HSE06 ΔSCF on r²SCAN+rVV10 geometries predicts that a surface Zn atom (bonded to 3 O, and to F of the adsorbate; 1.4 Å below the adsorbate-free surface's top heavy atom) beside intact adsorbed MoF6 on hydroxylated wurtzite ZnO(0001), with 5.6 bridging OH per nm² (coverage 0.92 per nm²) (remark: its lab check passed, but had no case like this; the slab has an unscreened polarization field; partly dissociated, with a bond stretched by over 18%; the slab's own field lowers the top's lines by roughly 0.2 eV against the substrate's; its calibration, in a metal, may not carry over; a bond of the surface opens) has a core-level Zn 2p3/2 binding energy (from the vacuum level of the adsorbate-free surface, calibrated to one measured line) of 1024.04 eV.